Simulation summary

crystal; case; method; remark; min. Mo-Mo bond distance [angstrom]; longest Mo–Mo bond length [angstrom]; bond length between surface Mo and adsorbate N [angstrom]; bond length between surface Mo and adsorbate Si [angstrom]
adsorbate-free Mo(110); "surface Mo atom (bonded to 10 Mo, and to N and Si of the adsorbate; 0.2 Å above the adsorbate-free surface's top heavy atom; one of 2 alike) beside reacted SiH2(NHtBu)2 (split into C8H21N2Si (on Mo) and H (on Mo)), areal coverage of 0.65 per square nanometer"; r²SCAN+rVV10; other products may be lower; 2.69; 3.24; 2.53; 2.86